Computed values

| Compound | Symmetry | Case | Theory | Result |
|---|---|---|---|---|
| Ta₂Mo₅Co | Pmmm | - | r2SCAN+rVV10 | total magnetic moment per atom 0.21 μ_B/atom |
| Cd3Be2S5 | Imm2 | on the lattice of Cd3Be2Se5 | HSE06 | calculated smallest direct gap 2.447 eV |
| BaCdO₂ | P4/mmm | - | LDA | compression modulus 104 GPa |
| CuGaCl₄ | I4̄ | - | WC | frequency of the lowest Γ-point optical mode (negative values denote imaginary frequencies) 57.07 cm-1 |
| ZrCo₆P₄ | P6̄m2 | (101̄0) plane strained biaxially by +2.4% | PET-OMat-S (machine-learned potential) | mean atomic volume 11.8 Å3/atom |
| SrAuIn | Pnma | (001) plane strained biaxially by +1.5% | HSE06 | mean atomic volume 26.9 Å3/atom |
| SrNi₂O₆ | P3̄1m | - | r2SCAN | formation energy from the elements -1.19 eV atom⁻¹ |
| K₂FeO₂F₄ | C2/m | - | PBEsol | formation energy from the elements -1.83 eV atom⁻¹ |
| RbGaAsH | P6₃mc | constrained to the RbAlAsH lattice | HSE06 | elastic modulus C33 49.33 GPa; elastic modulus C44 21.51 GPa; Poisson's ratio from the Hill-averaged bulk and shear moduli 0.219; speed of sound (longitudinal, polycrystalline) 4.006 km/s; transverse acoustic velocity vT in polycrystalline form 2.402 km/s; Debye temperature ΘD from the average sound velocity 276.9 K |
| In₅C₃N | P6₃mc | - | revPBE0 | calculated smallest direct gap 0.361 eV |
| C4H8N2O2Se | P-1 | - | HISS | calculated band gap 3.74 eV |
| Zr2AgAuCd4 | Amm2 | - | PBEsol | formation energy from the elements -0.19 eV atom⁻¹ |